SiO₂/4H-SiC structure (polar faces) after nitridation, Si atom (bonded to 1 H at 1.80 Å and 3 C at 1.81 Å; bonded to the added H; 3.8 Å into the 4H-SiC from the interface at the Si face (0001) of 4H-SiC) at interstitial H (charge +1; 2.0 Å into the 4H-SiC from the interface at the Si face (0001) of 4H-SiC) in a stack; HSE06 ΔSCF (remark: atoms' shifts narrowly missed their lab check; one small model of the interface; the frozen core made Si's shifts 12% too large in test molecules); core-level Si 2p binding-energy shift (relative to the mean line inside the 4H-SiC without the defect) 1.35 eV
SiO2 on Si(111), Si atom (bonded to 3 Si at 2.35 to 2.36 Å; 0.0 Å from the defect's centre; 0.7 Å into the Si from the interface) at a Si dangling bond (backed by three Si, a centre of the Pb family) (charge -1; 0.7 Å into the Si from the interface) in a stack; PBEsol ΔSCF on HSE06 geometries (remark: atoms' shifts narrowly missed their lab check; one small model of the interface; the frozen core made Si's shifts 12% too large in test molecules); core-level Si 2p binding-energy shift (relative to the mean line inside the Si without the defect) -1.37 eV; initial-state part of the Si 2p shift (relative to the mean line inside the Si without the defect) -1.36 eV; final-state (screening) part of the Si 2p shift (relative to the mean line inside the Si without the defect) -0.01 eV